Relaxed structures from a DFT study of P at the coincidence interface of Mo(110) with N-terminated wurtzite AlN(000-1)

They can include metastable forms and reference structures, such as a clean host or a free molecule. Learned potentials proposed many of the starting structures, and made any amorphous part.

A periodic cell (Al40Mo71N40P), relaxed in r2SCAN with the first 32 atoms held:
152
Lattice="-2.7286 7.7175 0 -10.9142 0 0 -1.0442 -0.6612 23.7837" pbc="T T T"
N -10.884 4.419 20.343
N -5.427 4.419 20.343
N -8.123 -0.19 20.369
N -2.667 -0.19 20.369
N -10.875 1.337 20.422
N -5.418 1.337 20.422
N -8.164 2.907 20.392
N -2.707 2.907 20.392
N -13.583 5.993 20.377
N -8.126 5.993 20.377
Al -9.059 1.349 21.027
Al -3.602 1.349 21.027
Al -11.819 2.879 21.017
Al -6.362 2.879 21.017
Al -9.093 4.477 21.002
Al -3.636 4.477 21.002
Al -11.752 5.965 21.004
Al -6.295 5.965 21.004
Al -11.789 -0.212 21.061
Al -6.333 -0.212 21.061
Mo -10.664 1.088 23.52
Mo -5.207 1.088 23.52
Mo -7.94 1.014 23.633
Mo -2.483 1.014 23.633
Mo -8.805 3.602 23.628
Mo -3.348 3.602 23.628
Mo -9.786 6.134 23.608
Mo -4.329 6.134 23.608
Mo -11.526 3.683 23.651
Mo -6.069 3.683 23.651
Mo -12.526 6.201 23.652
Mo -7.07 6.201 23.652
Mo -10.519 0.437 2.015
Mo -7.802 0.429 1.997
Mo -5.062 0.438 2.017
Mo -2.345 0.428 1.994
Mo -11.411 2.991 2.007
Mo -8.701 2.985 2.013
Mo -5.956 2.99 2.007
Mo -3.243 2.987 2.014
Mo -12.343 5.565 2.027
Mo -9.597 5.58 2.036
Mo -6.886 5.563 2.029
Mo -4.141 5.58 2.034
Mo -9.596 1.708 4.236
Mo -4.142 1.701 4.233
Mo -1.415 1.708 4.246
Mo -7.781 4.283 4.25
Mo -5.05 4.281 4.249
Mo -2.325 4.285 4.24
Mo -11.421 6.861 4.247
Mo -8.696 6.856 4.241
Mo -5.965 6.856 4.247
Mo -3.239 6.861 4.244
Mo -6.873 1.712 4.252
Mo -10.506 4.279 4.253
Mo -11.412 3 6.445
Mo -10.509 0.425 6.491
Mo -7.775 0.427 6.482
Mo -5.045 0.408 6.474
Mo -2.319 0.414 6.472
Mo -8.686 3 6.492
Mo -5.96 2.988 6.45
Mo -3.227 2.993 6.455
Mo -12.317 5.58 6.459
Mo -9.595 5.574 6.486
Mo -6.854 5.557 6.481
Mo -4.145 5.571 6.477
Mo -2.296 4.296 8.629
Mo -9.616 1.731 8.699
Mo -6.885 1.698 8.739
Mo -4.171 1.684 8.669
Mo -1.42 1.693 8.687
Mo -10.496 4.311 8.7
Mo -7.766 4.272 8.698
Mo -5.041 4.271 8.675
Mo -8.654 6.841 8.706
Mo -3.205 6.844 8.738
Mo -11.389 6.888 8.73
Mo -5.909 6.854 8.76
P -3.221 2.953 10.476
Mo -10.602 0.41 10.9
Mo -5.074 0.358 10.936
Mo -7.739 0.473 10.869
Mo -2.325 0.534 10.88
Mo -11.58 3.019 10.861
Mo -8.82 3.001 10.886
Mo -6.003 2.992 10.884
Mo -3.994 5.266 10.94
Mo -9.5 5.517 10.889
Mo -6.671 5.576 10.92
Mo -12.151 5.68 10.922
N -6.398 -0.18 12.813
N -0.927 -0.115 12.826
N -3.657 1.241 12.839
N -9.05 1.363 12.752
N -9.105 4.412 12.871
N -11.842 2.931 12.975
N -6.311 2.897 13.022
N -3.672 4.53 13.003
N -6.406 5.938 13.014
N -11.861 5.984 13.013
Al -2.769 2.902 13.405
Al -8.193 -0.195 13.508
Al -2.734 -0.234 13.53
Al -5.436 1.347 13.523
Al -10.91 1.413 13.488
Al -8.111 2.901 13.526
Al -10.916 4.442 13.51
Al -13.659 6.034 13.531
Al -8.199 5.97 13.496
Al -5.443 4.439 13.566
N -8.158 -0.166 15.39
N -2.692 -0.191 15.412
N -5.426 1.336 15.406
N -10.873 1.36 15.376
N -8.168 2.897 15.403
N -2.724 2.891 15.354
N -10.887 4.449 15.412
N -13.625 6.018 15.422
N -8.187 5.991 15.39
N -5.44 4.439 15.458
Al -6.356 -0.187 16.007
Al -0.892 -0.172 16.012
Al -9.087 1.363 16.012
Al -3.619 1.359 15.995
Al -11.83 2.9 15.965
Al -6.351 2.886 16.004
Al -9.091 4.444 16.003
Al -3.621 4.445 15.981
Al -11.813 5.996 15.984
Al -6.364 5.986 15.997
N -11.806 -0.177 17.894
N -6.352 -0.188 17.89
N -9.09 1.357 17.901
N -3.63 1.358 17.895
N -11.821 2.885 17.875
N -6.362 2.878 17.899
N -9.079 4.445 17.89
N -3.617 4.447 17.882
N -11.806 5.993 17.877
N -6.358 5.992 17.885
Al -8.153 -0.188 18.487
Al -2.696 -0.185 18.483
Al -5.431 1.345 18.505
Al -10.893 1.354 18.506
Al -8.167 2.903 18.497
Al -2.711 2.905 18.489
Al -10.897 4.435 18.459
Al -5.434 4.436 18.458
Al -13.61 5.993 18.48
Al -8.156 5.99 18.489

A periodic cell (Al40Mo71N40P), relaxed in r2SCAN with the first 32 atoms held:
152
Lattice="-2.7286 7.7175 0 -10.9142 0 0 -1.0442 -0.6612 23.7837" pbc="T T T"
N -10.884 4.419 20.343
N -5.427 4.419 20.343
N -8.123 -0.19 20.369
N -2.667 -0.19 20.369
N -10.875 1.337 20.422
N -5.418 1.337 20.422
N -8.164 2.907 20.392
N -2.707 2.907 20.392
N -13.583 5.993 20.377
N -8.126 5.993 20.377
Al -9.059 1.349 21.027
Al -3.602 1.349 21.027
Al -11.819 2.879 21.017
Al -6.362 2.879 21.017
Al -9.093 4.477 21.002
Al -3.636 4.477 21.002
Al -11.752 5.965 21.004
Al -6.295 5.965 21.004
Al -11.789 -0.212 21.061
Al -6.333 -0.212 21.061
Mo -10.664 1.088 23.52
Mo -5.207 1.088 23.52
Mo -7.94 1.014 23.633
Mo -2.483 1.014 23.633
Mo -8.805 3.602 23.628
Mo -3.348 3.602 23.628
Mo -9.786 6.134 23.608
Mo -4.329 6.134 23.608
Mo -11.526 3.683 23.651
Mo -6.069 3.683 23.651
Mo -12.526 6.201 23.652
Mo -7.07 6.201 23.652
Mo -7.804 0.449 1.997
Mo -2.343 0.448 1.997
Mo -10.518 0.455 2.017
Mo -5.061 0.454 2.018
Mo -11.409 3.01 2.009
Mo -8.701 3.003 2.016
Mo -5.955 3.009 2.007
Mo -3.243 3.001 2.015
Mo -12.345 5.582 2.029
Mo -9.599 5.601 2.038
Mo -6.887 5.582 2.028
Mo -4.141 5.599 2.037
Mo -9.601 1.739 4.243
Mo -6.877 1.744 4.248
Mo -4.142 1.741 4.234
Mo -7.788 4.313 4.25
Mo -2.325 4.317 4.247
Mo -8.701 6.889 4.238
Mo -3.241 6.891 4.244
Mo -1.418 1.739 4.251
Mo -10.512 4.306 4.252
Mo -5.052 4.312 4.254
Mo -11.424 6.89 4.256
Mo -5.967 6.885 4.251
Mo -10.505 0.468 6.496
Mo -7.782 0.467 6.472
Mo -5.05 0.47 6.467
Mo -2.314 0.471 6.47
Mo -11.42 3.045 6.463
Mo -8.687 3.041 6.497
Mo -5.963 3.051 6.455
Mo -3.22 3.052 6.473
Mo -12.324 5.613 6.473
Mo -9.608 5.608 6.482
Mo -6.872 5.609 6.468
Mo -4.142 5.616 6.495
Mo -4.155 1.782 8.643
Mo -9.622 1.764 8.698
Mo -6.905 1.763 8.708
Mo -1.42 1.754 8.742
Mo -7.786 4.34 8.722
Mo -2.325 4.326 8.702
Mo -10.496 4.351 8.7
Mo -5.046 4.353 8.71
Mo -8.673 6.893 8.68
Mo -5.916 6.92 8.714
Mo -3.207 6.899 8.717
Mo -11.386 6.918 8.754
P -5.01 0.488 10.51
Mo -5.997 2.983 10.838
Mo -10.5 0.442 10.911
Mo -7.682 0.504 10.855
Mo -2.348 0.547 10.853
Mo -11.49 3.043 10.912
Mo -8.818 3.059 10.895
Mo -3.352 3.1 10.923
Mo -12.199 5.635 10.895
Mo -4.063 5.593 10.94
Mo -6.786 5.737 10.852
Mo -9.522 5.584 11
N -0.913 -0.21 12.771
N -9.052 1.297 12.755
N -6.467 -0.318 12.877
N -3.504 1.373 12.854
N -9.072 4.366 12.88
N -3.636 4.392 12.877
N -6.316 2.835 12.967
N -11.772 2.893 13.027
N -11.856 5.909 13.017
N -6.376 5.938 12.993
Al -5.396 1.247 13.358
Al -8.206 -0.265 13.528
Al -2.719 -0.221 13.495
Al -10.886 1.342 13.491
Al -8.102 2.834 13.524
Al -10.871 4.41 13.548
Al -5.444 4.388 13.503
Al -13.643 5.941 13.501
Al -8.171 5.932 13.515
Al -2.648 2.878 13.577
N -5.403 1.293 15.324
N -8.171 -0.207 15.411
N -2.681 -0.212 15.387
N -10.866 1.315 15.379
N -8.154 2.854 15.398
N -2.69 2.883 15.441
N -10.862 4.418 15.44
N -5.415 4.403 15.409
N -8.161 5.947 15.402
N -13.634 5.964 15.392
Al -6.343 -0.214 15.972
Al -0.889 -0.211 16.002
Al -9.076 1.325 16.019
Al -3.624 1.323 15.986
Al -6.323 2.838 15.962
Al -11.789 2.867 16.004
Al -9.062 4.411 16.014
Al -3.624 4.422 16.014
Al -11.813 5.959 15.992
Al -6.342 5.954 15.975
N -11.8 -0.2 17.886
N -6.344 -0.203 17.871
N -9.084 1.341 17.905
N -3.628 1.337 17.888
N -11.806 2.864 17.896
N -6.349 2.858 17.873
N -9.067 4.426 17.896
N -3.617 4.433 17.896
N -11.808 5.971 17.881
N -6.344 5.972 17.871
Al -8.144 -0.205 18.48
Al -2.691 -0.204 18.481
Al -10.884 1.331 18.513
Al -5.427 1.327 18.501
Al -8.154 2.885 18.494
Al -2.706 2.885 18.489
Al -10.886 4.42 18.466
Al -5.434 4.417 18.461
Al -13.607 5.977 18.49
Al -8.145 5.979 18.481

A periodic cell (Al40Mo71N40P), relaxed in r2SCAN with the first 32 atoms held:
152
Lattice="-2.7286 7.7175 0 -10.9142 0 0 -1.0442 -0.6612 23.7837" pbc="T T T"
N -10.884 4.419 20.343
N -5.427 4.419 20.343
N -8.123 -0.19 20.369
N -2.667 -0.19 20.369
N -10.875 1.337 20.422
N -5.418 1.337 20.422
N -8.164 2.907 20.392
N -2.707 2.907 20.392
N -13.583 5.993 20.377
N -8.126 5.993 20.377
Al -9.059 1.349 21.027
Al -3.602 1.349 21.027
Al -11.819 2.879 21.017
Al -6.362 2.879 21.017
Al -9.093 4.477 21.002
Al -3.636 4.477 21.002
Al -11.752 5.965 21.004
Al -6.295 5.965 21.004
Al -11.789 -0.212 21.061
Al -6.333 -0.212 21.061
Mo -10.664 1.088 23.52
Mo -5.207 1.088 23.52
Mo -7.94 1.014 23.633
Mo -2.483 1.014 23.633
Mo -8.805 3.602 23.628
Mo -3.348 3.602 23.628
Mo -9.786 6.134 23.608
Mo -4.329 6.134 23.608
Mo -11.526 3.683 23.651
Mo -6.069 3.683 23.651
Mo -12.526 6.201 23.652
Mo -7.07 6.201 23.652
Mo -10.519 0.457 2.014
Mo -7.801 0.453 1.995
Mo -5.061 0.457 2.013
Mo -2.348 0.454 1.992
Mo -11.411 3.014 2.005
Mo -8.701 3.005 2.013
Mo -5.954 3.011 2.006
Mo -3.245 3.008 2.013
Mo -12.341 5.587 2.026
Mo -9.597 5.602 2.035
Mo -6.886 5.584 2.027
Mo -4.143 5.602 2.034
Mo -9.599 1.748 4.235
Mo -6.877 1.742 4.246
Mo -4.148 1.745 4.241
Mo -1.421 1.749 4.241
Mo -7.783 4.319 4.249
Mo -5.056 4.314 4.246
Mo -2.33 4.315 4.241
Mo -11.426 6.89 4.249
Mo -8.7 6.896 4.238
Mo -5.973 6.898 4.247
Mo -3.242 6.903 4.229
Mo -10.507 4.313 4.251
Mo -12.317 5.626 6.446
Mo -4.147 5.624 6.445
Mo -10.506 0.498 6.456
Mo -7.773 0.476 6.481
Mo -5.047 0.478 6.497
Mo -2.327 0.487 6.463
Mo -8.688 3.047 6.49
Mo -5.966 3.041 6.457
Mo -3.231 3.047 6.473
Mo -11.43 3.058 6.465
Mo -9.595 5.618 6.49
Mo -6.873 5.616 6.458
Mo -5.064 4.343 8.632
Mo -3.187 6.957 8.626
Mo -6.895 1.743 8.73
Mo -9.631 1.775 8.689
Mo -4.171 1.783 8.735
Mo -1.469 1.789 8.74
Mo -7.776 4.323 8.714
Mo -10.504 4.354 8.7
Mo -2.327 4.357 8.666
Mo -11.376 6.933 8.723
Mo -8.657 6.878 8.718
Mo -5.936 6.937 8.693
P -4.12 5.781 10.485
Mo -12.211 5.658 10.839
Mo -10.561 0.432 10.897
Mo -5.007 0.442 10.892
Mo -7.727 0.504 10.863
Mo -2.274 0.492 10.88
Mo -8.87 3.014 10.899
Mo -6.104 2.991 10.941
Mo -11.581 3.058 10.915
Mo -3.48 3.461 10.949
Mo -9.522 5.539 10.92
Mo -6.619 5.64 10.885
N -9.046 1.325 12.749
N -6.387 -0.227 12.786
N -3.61 1.235 12.793
N -0.89 -0.156 12.863
N -9.1 4.39 12.866
N -11.784 2.868 13.021
N -6.327 2.853 13.025
N -3.599 4.278 13.023
N -11.868 5.934 12.994
N -6.354 5.884 13.003
Al -2.699 -0.282 13.507
Al -8.193 -0.249 13.488
Al -10.87 1.343 13.525
Al -5.42 1.306 13.502
Al -8.123 2.867 13.527
Al -10.908 4.417 13.523
Al -5.39 4.372 13.547
Al -13.675 5.914 13.468
Al -8.155 5.932 13.475
Al -2.665 2.777 13.561
N -8.148 -0.206 15.376
N -2.686 -0.227 15.396
N -10.847 1.315 15.406
N -5.404 1.299 15.389
N -2.681 2.819 15.444
N -8.158 2.863 15.404
N -10.873 4.413 15.423
N -5.417 4.397 15.445
N -13.631 5.952 15.386
N -8.169 5.956 15.375
Al -6.345 -0.226 15.993
Al -0.879 -0.225 15.995
Al -9.064 1.323 16.019
Al -3.611 1.299 16.027
Al -11.785 2.856 16.007
Al -6.336 2.851 15.995
Al -9.075 4.417 16.002
Al -3.605 4.396 15.993
Al -6.348 5.945 15.981
Al -11.816 5.959 15.97
N -11.799 -0.205 17.885
N -6.345 -0.21 17.88
N -9.076 1.335 17.905
N -3.628 1.327 17.912
N -11.803 2.863 17.901
N -6.353 2.856 17.892
N -9.069 4.427 17.889
N -3.61 4.422 17.889
N -11.804 5.973 17.868
N -6.349 5.968 17.875
Al -8.145 -0.21 18.485
Al -2.687 -0.213 18.486
Al -10.882 1.326 18.509
Al -5.429 1.322 18.51
Al -8.158 2.885 18.496
Al -2.701 2.881 18.492
Al -10.887 4.421 18.463
Al -5.427 4.415 18.458
Al -13.604 5.971 18.482
Al -8.145 5.973 18.486

A periodic cell (Al40Mo71N40P), relaxed in r2SCAN with the first 32 atoms held:
152
Lattice="-2.7286 7.7175 0 -10.9142 0 0 -1.0442 -0.6612 23.7837" pbc="T T T"
N -10.884 4.419 20.343
N -5.427 4.419 20.343
N -8.123 -0.19 20.369
N -2.667 -0.19 20.369
N -10.875 1.337 20.422
N -5.418 1.337 20.422
N -8.164 2.907 20.392
N -2.707 2.907 20.392
N -13.583 5.993 20.377
N -8.126 5.993 20.377
Al -9.059 1.349 21.027
Al -3.602 1.349 21.027
Al -11.819 2.879 21.017
Al -6.362 2.879 21.017
Al -9.093 4.477 21.002
Al -3.636 4.477 21.002
Al -11.752 5.965 21.004
Al -6.295 5.965 21.004
Al -11.789 -0.212 21.061
Al -6.333 -0.212 21.061
Mo -10.664 1.088 23.52
Mo -5.207 1.088 23.52
Mo -7.94 1.014 23.633
Mo -2.483 1.014 23.633
Mo -8.805 3.602 23.628
Mo -3.348 3.602 23.628
Mo -9.786 6.134 23.608
Mo -4.329 6.134 23.608
Mo -11.526 3.683 23.651
Mo -6.069 3.683 23.651
Mo -12.526 6.201 23.652
Mo -7.07 6.201 23.652
Mo -10.552 0.408 2.015
Mo -7.835 0.401 1.995
Mo -5.098 0.405 2.013
Mo -2.376 0.401 1.992
Mo -11.443 2.959 2.004
Mo -8.732 2.959 2.012
Mo -5.987 2.957 2
Mo -3.275 2.958 2.011
Mo -12.373 5.539 2.024
Mo -9.633 5.55 2.034
Mo -6.917 5.536 2.025
Mo -4.171 5.549 2.032
Mo -9.653 1.661 4.239
Mo -6.933 1.668 4.249
Mo -4.195 1.661 4.226
Mo -1.468 1.669 4.239
Mo -7.84 4.231 4.234
Mo -5.106 4.233 4.246
Mo -2.373 4.233 4.24
Mo -11.477 6.815 4.243
Mo -8.753 6.816 4.238
Mo -6.024 6.809 4.232
Mo -3.287 6.812 4.236
Mo -10.562 4.241 4.251
Mo -2.394 0.358 6.433
Mo -6.954 5.482 6.443
Mo -4.217 5.487 6.448
Mo -10.58 0.361 6.475
Mo -7.859 0.36 6.485
Mo -5.135 0.361 6.461
Mo -11.487 2.935 6.45
Mo -8.767 2.931 6.492
Mo -6.036 2.92 6.453
Mo -3.305 2.935 6.465
Mo -12.406 5.506 6.486
Mo -9.686 5.501 6.481
Mo -1.512 1.657 8.641
Mo -6.055 6.732 8.603
Mo -9.725 1.641 8.725
Mo -6.991 1.628 8.731
Mo -4.247 1.627 8.681
Mo -10.585 4.226 8.707
Mo -7.863 4.195 8.681
Mo -5.108 4.183 8.685
Mo -2.396 4.198 8.674
Mo -8.773 6.767 8.711
Mo -3.318 6.758 8.689
Mo -11.502 6.809 8.758
P -2.445 0.284 10.448
Mo -5.188 0.303 10.817
Mo -4.181 5.369 10.834
Mo -6.764 5.527 10.847
Mo -10.923 0.253 10.915
Mo -7.796 0.431 10.894
Mo -8.895 2.887 10.911
Mo -6.132 2.95 10.917
Mo -9.649 5.404 10.883
Mo -12.267 5.538 10.887
Mo -3.425 2.77 10.969
Mo -11.61 2.947 10.951
N -6.325 -0.115 12.84
N -8.96 1.404 12.803
N -3.568 4.468 12.848
N -3.571 1.485 12.935
N -9.043 4.457 12.873
N -6.309 6.02 12.934
N -0.767 -0.114 12.983
N -11.735 2.93 13.035
N -6.281 2.951 13.021
N -11.77 5.991 12.989
Al -2.627 -0.099 13.413
Al -8.121 -0.168 13.531
Al -10.779 1.408 13.535
Al -5.366 1.417 13.521
Al -8.063 2.943 13.541
Al -10.832 4.469 13.541
Al -5.37 4.488 13.515
Al -13.573 6.025 13.516
Al -8.121 6.031 13.463
Al -2.619 2.96 13.584
N -8.112 -0.148 15.407
N -2.65 -0.141 15.355
N -10.803 1.396 15.424
N -5.38 1.376 15.412
N -8.113 2.933 15.418
N -10.826 4.477 15.435
N -5.368 4.478 15.415
N -13.576 6.007 15.412
N -8.124 6.023 15.368
N -2.647 2.946 15.452
Al -6.302 -0.159 16
Al -0.85 -0.152 15.972
Al -9.024 1.39 16.033
Al -3.573 1.381 15.995
Al -11.747 2.927 16.017
Al -6.296 2.927 15.998
Al -9.027 4.483 16.007
Al -3.579 4.481 16.029
Al -11.769 6.014 15.996
Al -6.302 6.034 15.959
N -11.779 -0.167 17.875
N -6.32 -0.172 17.887
N -9.052 1.373 17.916
N -3.6 1.371 17.896
N -11.783 2.902 17.907
N -6.329 2.903 17.894
N -9.046 4.467 17.894
N -3.597 4.466 17.908
N -11.781 6.008 17.885
N -6.325 6.011 17.862
Al -8.122 -0.175 18.488
Al -2.667 -0.173 18.478
Al -10.863 1.359 18.505
Al -5.403 1.362 18.501
Al -8.137 2.921 18.498
Al -2.684 2.917 18.493
Al -10.865 4.454 18.468
Al -5.414 4.457 18.464
Al -13.587 6.012 18.485
Al -8.122 6.009 18.485

A periodic cell (Al40Mo71N40P), relaxed in r2SCAN with the first 32 atoms held:
152
Lattice="-2.7286 7.7175 0 -10.9142 0 0 -1.0442 -0.6612 23.7837" pbc="T T T"
N -10.884 4.419 20.343
N -5.427 4.419 20.343
N -8.123 -0.19 20.369
N -2.667 -0.19 20.369
N -10.875 1.337 20.422
N -5.418 1.337 20.422
N -8.164 2.907 20.392
N -2.707 2.907 20.392
N -13.583 5.993 20.377
N -8.126 5.993 20.377
Al -9.059 1.349 21.027
Al -3.602 1.349 21.027
Al -11.819 2.879 21.017
Al -6.362 2.879 21.017
Al -9.093 4.477 21.002
Al -3.636 4.477 21.002
Al -11.752 5.965 21.004
Al -6.295 5.965 21.004
Al -11.789 -0.212 21.061
Al -6.333 -0.212 21.061
Mo -10.664 1.088 23.52
Mo -5.207 1.088 23.52
Mo -7.94 1.014 23.633
Mo -2.483 1.014 23.633
Mo -8.805 3.602 23.628
Mo -3.348 3.602 23.628
Mo -9.786 6.134 23.608
Mo -4.329 6.134 23.608
Mo -11.526 3.683 23.651
Mo -6.069 3.683 23.651
Mo -12.526 6.201 23.652
Mo -7.07 6.201 23.652
Mo -10.555 0.414 2.018
Mo -7.837 0.41 1.994
Mo -5.097 0.416 2.018
Mo -2.378 0.409 1.998
Mo -11.447 2.967 2.01
Mo -8.736 2.967 2.014
Mo -5.985 2.967 2.007
Mo -3.277 2.968 2.015
Mo -12.377 5.545 2.031
Mo -6.917 5.544 2.029
Mo -9.635 5.559 2.036
Mo -4.175 5.559 2.038
Mo -9.658 1.675 4.236
Mo -6.932 1.682 4.247
Mo -4.192 1.676 4.244
Mo -7.84 4.249 4.236
Mo -2.387 4.253 4.249
Mo -8.754 6.832 4.237
Mo -6.021 6.832 4.248
Mo -1.475 1.687 4.254
Mo -10.571 4.254 4.258
Mo -5.104 4.25 4.256
Mo -11.488 6.828 4.252
Mo -3.3 6.83 4.251
Mo -6.041 2.951 6.445
Mo -6.946 5.522 6.449
Mo -10.597 0.381 6.497
Mo -7.858 0.377 6.478
Mo -5.13 0.394 6.472
Mo -2.395 0.381 6.487
Mo -8.777 2.94 6.461
Mo -11.512 2.951 6.461
Mo -3.314 2.962 6.507
Mo -12.419 5.525 6.491
Mo -9.688 5.516 6.462
Mo -4.221 5.527 6.488
Mo -7.879 4.209 8.648
Mo -9.721 1.646 8.681
Mo -6.998 1.658 8.721
Mo -4.261 1.661 8.709
Mo -1.546 1.655 8.741
Mo -10.594 4.233 8.684
Mo -5.148 4.242 8.699
Mo -2.421 4.239 8.743
Mo -11.493 6.804 8.736
Mo -8.774 6.797 8.662
Mo -6.047 6.843 8.718
Mo -3.325 6.777 8.78
P -6.926 5.43 10.536
Mo -5.232 0.234 10.812
Mo -9.552 5.388 10.815
Mo -10.694 0.339 10.879
Mo -7.76 0.418 10.867
Mo -2.338 0.496 10.936
Mo -8.992 2.822 10.935
Mo -11.589 2.964 10.929
Mo -6.151 2.981 10.858
Mo -3.473 2.976 10.928
Mo -12.202 5.545 10.901
Mo -4.455 5.423 10.957
N -6.294 -0.167 12.81
N -8.967 1.362 12.788
N -3.497 1.389 12.801
N -9.015 4.426 12.825
N -0.842 -0.116 12.853
N -3.582 4.43 12.854
N -11.718 2.92 13.042
N -6.266 2.935 13.003
N -11.799 5.977 13.002
N -6.175 6.032 13.082
Al -8.026 5.982 13.402
Al -8.103 -0.206 13.508
Al -10.792 1.391 13.511
Al -5.349 1.388 13.452
Al -8.047 2.914 13.518
Al -2.598 2.927 13.541
Al -10.81 4.463 13.511
Al -13.603 6.003 13.485
Al -2.617 -0.144 13.585
Al -5.363 4.452 13.564
N -8.105 5.994 15.337
N -8.093 -0.166 15.385
N -2.622 -0.131 15.45
N -10.798 1.36 15.398
N -5.348 1.353 15.364
N -8.104 2.908 15.398
N -2.647 2.922 15.417
N -10.814 4.46 15.414
N -13.587 6.005 15.386
N -5.358 4.439 15.453
Al -6.278 -0.185 15.969
Al -0.823 -0.165 16.02
Al -9.012 1.369 16.014
Al -3.571 1.385 16.027
Al -11.739 2.909 15.99
Al -6.287 2.89 15.991
Al -9.015 4.466 15.99
Al -3.567 4.462 16.023
Al -11.76 5.999 15.97
Al -6.296 6.005 15.958
N -11.765 -0.176 17.899
N -6.311 -0.183 17.866
N -9.047 1.362 17.901
N -3.6 1.37 17.911
N -11.778 2.89 17.888
N -6.326 2.882 17.888
N -9.039 4.455 17.882
N -3.583 4.457 17.902
N -11.776 5.998 17.866
N -6.321 5.999 17.864
Al -8.115 -0.185 18.479
Al -2.665 -0.183 18.48
Al -5.404 1.349 18.508
Al -10.853 1.356 18.511
Al -8.133 2.91 18.494
Al -2.675 2.912 18.499
Al -10.859 4.445 18.459
Al -5.409 4.443 18.458
Al -13.574 6 18.492
Al -8.118 5.998 18.482

A periodic cell (Al40Mo71N40P), relaxed in r2SCAN with the first 32 atoms held:
152
Lattice="-2.7286 7.7175 0 -10.9142 0 0 -1.0442 -0.6612 23.7837" pbc="T T T"
N -10.884 4.419 20.343
N -5.427 4.419 20.343
N -8.123 -0.19 20.369
N -2.667 -0.19 20.369
N -10.875 1.337 20.422
N -5.418 1.337 20.422
N -8.164 2.907 20.392
N -2.707 2.907 20.392
N -13.583 5.993 20.377
N -8.126 5.993 20.377
Al -9.059 1.349 21.027
Al -3.602 1.349 21.027
Al -11.819 2.879 21.017
Al -6.362 2.879 21.017
Al -9.093 4.477 21.002
Al -3.636 4.477 21.002
Al -11.752 5.965 21.004
Al -6.295 5.965 21.004
Al -11.789 -0.212 21.061
Al -6.333 -0.212 21.061
Mo -10.664 1.088 23.52
Mo -5.207 1.088 23.52
Mo -7.94 1.014 23.633
Mo -2.483 1.014 23.633
Mo -8.805 3.602 23.628
Mo -3.348 3.602 23.628
Mo -9.786 6.134 23.608
Mo -4.329 6.134 23.608
Mo -11.526 3.683 23.651
Mo -6.069 3.683 23.651
Mo -12.526 6.201 23.652
Mo -7.07 6.201 23.652
Mo -7.801 0.448 1.996
Mo -2.343 0.448 1.996
Mo -10.518 0.456 2.015
Mo -5.059 0.455 2.018
Mo -11.41 3.008 2.008
Mo -8.7 3.002 2.017
Mo -5.953 3.01 2.007
Mo -3.24 3.005 2.016
Mo -12.34 5.583 2.03
Mo -9.595 5.596 2.034
Mo -6.886 5.583 2.03
Mo -4.138 5.598 2.035
Mo -9.593 1.738 4.241
Mo -6.872 1.741 4.248
Mo -4.141 1.737 4.234
Mo -7.783 4.315 4.244
Mo -2.328 4.313 4.25
Mo -11.424 6.885 4.247
Mo -8.703 6.894 4.245
Mo -5.959 6.884 4.25
Mo -3.236 6.892 4.242
Mo -1.415 1.741 4.25
Mo -10.51 4.312 4.253
Mo -5.05 4.31 4.252
Mo -5.959 3.044 6.441
Mo -10.508 0.466 6.487
Mo -7.771 0.478 6.483
Mo -5.034 0.459 6.469
Mo -2.321 0.465 6.479
Mo -11.419 3.044 6.457
Mo -8.698 3.047 6.472
Mo -3.223 3.047 6.476
Mo -12.315 5.617 6.474
Mo -9.598 5.612 6.49
Mo -6.866 5.611 6.456
Mo -4.146 5.606 6.493
Mo -4.175 1.772 8.643
Mo -6.886 1.746 8.67
Mo -9.619 1.779 8.688
Mo -1.45 1.781 8.737
Mo -7.744 4.32 8.674
Mo -2.329 4.327 8.704
Mo -10.513 4.354 8.708
Mo -5.043 4.35 8.7
Mo -11.377 6.922 8.732
Mo -8.657 6.897 8.696
Mo -3.195 6.91 8.689
Mo -5.913 6.912 8.754
Mo -10.523 0.481 10.833
Mo -5.087 0.513 10.833
Mo -2.296 0.517 10.846
Mo -8.739 3.1 10.826
Mo -6.738 5.604 10.832
Mo -7.678 0.571 10.868
Mo -3.571 3.02 10.879
Mo -11.552 3.057 10.9
Mo -9.499 5.563 10.908
Mo -3.938 5.642 10.947
Mo -12.189 5.687 10.897
P -6.261 2.897 11.25
N -6.371 -0.207 12.828
N -0.934 -0.222 12.775
N -9.042 1.306 12.798
N -3.621 1.311 12.76
N -9.077 4.392 12.879
N -3.661 4.387 12.851
N -11.779 2.881 13.011
N -11.838 5.931 13.015
N -6.367 5.893 12.992
N -6.326 2.848 13.095
Al -2.734 -0.257 13.473
Al -8.175 -0.242 13.501
Al -10.879 1.328 13.466
Al -5.41 1.291 13.539
Al -2.666 2.862 13.482
Al -10.876 4.41 13.521
Al -13.634 5.94 13.493
Al -8.159 5.94 13.48
Al -8.165 2.858 13.551
Al -5.424 4.409 13.567
N -8.147 -0.205 15.392
N -2.694 -0.205 15.367
N -10.867 1.306 15.364
N -5.404 1.306 15.411
N -8.163 2.865 15.421
N -2.706 2.865 15.378
N -10.869 4.415 15.421
N -5.415 4.409 15.447
N -13.635 5.958 15.381
N -8.168 5.962 15.384
Al -6.346 -0.222 16.007
Al -0.892 -0.214 15.988
Al -9.08 1.321 16.013
Al -3.608 1.327 16.011
Al -11.797 2.861 15.972
Al -6.342 2.858 16.007
Al -9.075 4.423 16.011
Al -3.612 4.412 16.009
Al -11.808 5.96 15.974
Al -6.352 5.965 15.981
N -6.346 -0.204 17.888
N -0.889 -0.202 17.875
N -9.087 1.337 17.899
N -3.621 1.34 17.898
N -11.811 2.864 17.875
N -6.355 2.863 17.896
N -9.072 4.431 17.893
N -3.611 4.428 17.891
N -11.808 5.974 17.867
N -6.348 5.977 17.871
Al -8.149 -0.206 18.487
Al -2.689 -0.204 18.487
Al -10.889 1.331 18.508
Al -5.427 1.329 18.511
Al -8.164 2.886 18.498
Al -2.7 2.887 18.497
Al -10.891 4.421 18.462
Al -5.431 4.422 18.465
Al -13.605 5.978 18.487
Al -8.147 5.977 18.491
